Formula & Symmetry & Case & Method & Remark & Result \\
\hline
Ga2SeS & Pmn21 & - & PET-OMat-S+D3(BJ) (machine-learned potential) & - & volume 23.0 Å³/atom \\
L12 Fe3Ga & - & Si incorporated on the Ga sublattice (Si_Ga), 1 of 8 replaced & r2SCAN & - & lattice constant a 3.632 Å; mean distance from the doped site to its 12 nearest neighbours 2.546 Å; change in volume per atom -0.746 % \\
MnNiSe2 & P-3m1 & neutral Se vacancy (V_Se), cell size N_atoms = 36 & HSE06 & doubtful & net spin moment of the cell 29 μB; largest spin moment on one atom 4.424 μB \\
HfTiPt2Se8 & - & Al incorporated on the Pt sublattice (Al_Pt) (site 1 of 2) in a sheet, 1 of 4 replaced & PBEsol & - & calculated widest gap near the Fermi level 0.491 eV; calculated gap between filled and empty levels 0.000 eV \\
Hf2ZrNi4Sb4 & I-42m & neutral native Sb interstitial (Sb_i), 33-atom supercell, elemental reference states & HSE06 & doubtful: it includes the strain energy of another functional's geometry & formation energy 2.09 eV \\
TiRu6Si5 & Cmmm & - & vdW-DF3-opt1 & - & density of states within about 0.4 eV of the Fermi level 0.211 states/eV per atom \\
Rb2NaMnO4 & P21/m & - & HSEsol & - & largest spin moment on one atom 1.630 μB \\
(11-20) AlNbCN surface & P3m1 & slab thickness = 4.8 Å & r2SCAN & - & density of states within about 0.2 eV of the Fermi level 0.237 states/eV per atom \\
Cu4ZnCdAl2Te8 & Amm2 & - & PBEsol & - & formation energy -0.21 eV/atom \\
(11-20) MgCd2ZnS4 surface & R3m & slab thickness = 4.0 Å & PBEsol & - & surface energy 0.38 J/m2 \\
La4Te3S & R-3m & (11-20) surface, 4.4 Å film & PBEsol & - & work function 2.85 eV \\
In2GaSb3 & Imm2 & - & r2SCAN & doubtful: the gap is so narrow that the bands may be crossed or inverted & calculated band gap 0.05 eV \\
TaAlB & C2/c & Cl incorporated on the B sublattice (Cl_B), 1 of 10 replaced & r2SCAN+SOC & doubtful: it includes the strain energy of another functional's geometry & substitution energy 6.28 eV \\
Pt3Cu4 & I4/mmm & (001) surface, 12.1 Å film & optB88-vdW & doubtful: it includes the strain energy of another functional's geometry & surface energy 2.04 J/m2 \\
(100) ThPt2B2C surface & I4/mmm & slab thickness = 5.7 Å & HSE06 & - & density of states within about 0.2 eV of the Fermi level 0.393 states/eV per atom \\
Ca2Rh3As & R-3m & neutral B interstitial, 24-atom cell & HSE06 & - & density of states within about 0.4 eV of the Fermi level 0.335 states/eV per atom \\